DFT results

Crystal & Space group & Case & Method & Remark & Phonon-limited resistivity at 300 K [μΩ cm] \\
\hline
trigonal Y-Sc-Zr compound YScZr & P3m1, #156 & - & DFT-PBEsol & - & 84 \\
BaCu2GaS4 & I-42m & - & DFT-PBEsol & doubtful & 146 \\
CuHfSn & P63mc & - & DFT-r2SCAN & - & 32 \\
cubic CuHf$_3$N$_4$ (copper hafnium nitride) & Pm$\bar{3}$m, #221 & - & DFT-r2SCAN & - & 15 \\
hexagonal Au$_2$B (gold boride) & P6$_3$/mmc, #194 & lattice parameters set to Pt$_2$B values & DFT-PBEsol & - & 11 \\
tetragonal Ti-W-Al compound Ti$_2$WAl & P4/mmm, #123 & - & DFT-r2SCAN & - & 25 \\
cubic Ta-W-Ti compound Ta$_2$WTi & Fm$\bar{3}$m, #225 & - & DFT-PBEsol & - & 18 \\
BaPdGe2 & R-3m & - & DFT-PBEsol & - & 30 \\
WTi & Fd-3m & - & DFT-r2SCAN & - & 21 \\
tetragonal Ca-Ag-Zn compound Ca$_2$AgZn & P4/mmm, #123 & - & DFT-PBEsol & - & 14 \\
LaCuZn2 & R3m & on the lattice of LaPtZn2 & DFT-r2SCAN & - & 61 \\
tetragonal Mg-Sc-Ag compound Mg$_2$Sc$_3$Ag & P4/mmm, #123 & - & DFT-PBEsol & - & 38 \\
tetragonal Ba-Pt-In compound BaPtIn$_5$ & P4/mmm, #123 & - & DFT-PBEsol & - & 18 \\
hexagonal Y-Ti-Pt-Al compound YTiPt$_4$Al$_2$ & P$\bar{6}$m2, #187 & lattice parameters set to YScPt$_4$Al$_2$ values & DFT-PBEsol & - & 34 \\
tetragonal HfPdCoSi$_2$ (hafnium palladium cobalt silicide) & I$\bar{4}$m2, #119 & - & DFT-r2SCAN & - & 23 \\
hexagonal YCu$_2$Si (yttrium copper silicide) & P6$_3$/mmc, #194 & - & DFT-r2SCAN & - & 26 \\
tetragonal Ir-Cu compound IrCu & I4$_1$/amd, #141 & lattice parameters set to IrRh values & DFT-PBEsol & - & 26 \\
cubic ordered W$_{0.75}$Mo$_{0.25}$ & Fm$\bar{3}$m, #225 & - & DFT-r2SCAN & - & 6 \\
TiNbRu6 & P4/mmm & - & DFT-PBEsol & - & 22 \\
rhombohedral Sc-Au-Al compound Sc$_2$AuAl$_3$ & R$\bar{3}$m, #166 & - & DFT-r2SCAN & - & 19 \\
TaMoCo2 & Cmmm & - & DFT-r2SCAN & - & 16 \\
hexagonal AlHf$_4$AsN$_2$ & P$\bar{6}$m2, #187 & - & DFT-PBEsol & - & 33 \\
Mo4B2SnGe & P-6m2 & - & DFT-r2SCAN & - & 30 \\
tetragonal W-Ta-Mo compound W$_2$TaMo$_3$ & P4mm, #99 & - & DFT-PBEsol & - & 5 \\